Computed values

crystal & symmetry & system & method & remark & result \\
\hline
triclinic C$_{6}$H$_{6}$Cl$_{6}$FeO$_{9}$Ru$_{2}$ & P$\bar{1}$, triclinic & P = 1.5 GPa & TASK & - & largest spin moment on one atom 3.712 μB \\
monoclinic Pt$_{7}$Mn$_{3}$ & C2/m, monoclinic & alternating spin-up and spin-down (010) planes & r2SCAN & - & calculated band gap 0.0 eV \\
Sr3NiNb2O9 & P-3m1 & - & MACE-MPA-0 (machine-learned potential) & - & bulk modulus 140 GPa \\
Gd3SnN & Pm-3m & - & optPBE-vdW & - & density of states within about 0.2 eV of the Fermi level 1.152 states/eV per atom; spin polarisation near the Fermi level -52.36 %; largest spin moment on one atom 6.771 μB \\
tetragonal MnMgSe$_{2}$ & P$\bar{4}$m2, tetragonal & +1% (001) biaxial strain & PBEsol & - & mean in-plane stress, positive in tension 0.392 GPa \\
monoclinic VHf$_{2}$Se$_{4}$Te$_{2}$ & C2/m, monoclinic & - & r2SCAN+D3(BJ) & - & mean distance from the V site to its 6 nearest neighbours 2.540 Å \\
Zr4N5 & I4/m & - & r2SCAN & - & density of states within about 0.2 eV of the Fermi level 0.190 states/eV per atom \\
ZrTiSe4 & P2/m & - & LDA & - & density of states within about 0.2 eV of the Fermi level 0.223 states/eV per atom \\
orthorhombic Sr$_{2}$GeO$_{4}$ & Ama2, orthorhombic & - & PBEsol & - & electron effective mass 0.38 electron masses \\
Ba6SiGeO2 & I-42m & - & PBEsol & - & volume 30 Å³ per atom \\
Na4Co3IrTe8 & R-3m & - & PBEsol & - & calculated band gap 0.0 eV \\
orthorhombic MoAs & Cmcm, orthorhombic & - & PBEsol+DMFT & - & largest lasting moment of a d shell in the paramagnet 0.146 μB; largest instantaneous moment of a d shell 1.776 μB; mass enhancement of the quasiparticles 1.139 \\
rhombohedral C$_{5}$N$_{4}$ & R3c, rhombohedral & [1$\bar{1}$00], [11$\bar{2}$0] shear strain component = +6.75% & SCAN+rVV10 & doubtful & hole mass (harmonic mean over directions) 3.156 m_e \\
trigonal CoAgCs$_{2}$Cl$_{6}$ & P$\bar{3}$m1, trigonal & - & B3LYP & - & calculated band gap 2.8 eV \\
HfNiSi2 & Pmn21 & - & SCAN & - & calculated band gap 0.0 eV \\
SrMgPt4Sn2 & R-3m & +1% uniaxial strain along [0001] & r2SCAN & - & lattice constant a 4.499 Å; lattice constant c 27.84 Å; density 11.53 g/cm³; mean distance to the nearest neighbour 2.721 Å; shortest distance from Sr to its first shell of neighbours 3.321 Å; longest distance from Sr to its first shell of neighbours 3.845 Å \\
CuGa2S4 & P-3m1 & - & r2SCAN-L & doubtful: it includes the strain energy of another functional's geometry & formation energy -0.6 eV per atom \\
monoclinic C$_{5}$FeS$_{5}$ & C2/c, monoclinic & P = 2 GPa & rVV10 & - & volume 19 Å³ per atom \\
RbCl2 & I4/mmm & +3% biaxial strain in the (110) plane, other dimensions held & HSE06 & - & mean distance to the nearest neighbour 2.769 Å; shortest distance from Cl to its first shell of neighbours 2.036 Å; longest distance from Cl to its first shell of neighbours 2.992 Å \\
La2AlSi2 & Immm & - & PBEsol & - & volume 23 Å³ per atom \\
monoclinic C$_{10}$Br$_{8}$N$_{2}$ & P2$_{1}$/c, monoclinic & - & rVV10 & - & lowest optical phonon at the zone centre (negative if imaginary) 16.57 cm⁻¹ \\
Rb$_{2}$LiNF$_{6}$ & Fm$\bar{3}$m & - & r2SCAN & - & volume 13 Å³ per atom \\
tetragonal In$_{4}$N$_{2}$AsSb & P$\bar{4}$m2, tetragonal & - & PBEsol & - & volume 22 Å³ per atom \\
trigonal W$_{3}$VSe$_{7}$Te & P3m1, trigonal & - & SCAN & - & magnetic moment 0.1 μB per atom \\